Simulation summary

* In on Si's site near the interface of SiO2 on Si(001) (model 3), 3.4 Å into the Si from interface 1: TASK (remark: one site in one model; shallow levels aren't counted) charge state of lowest formation energy over the whole Si band gap -1 e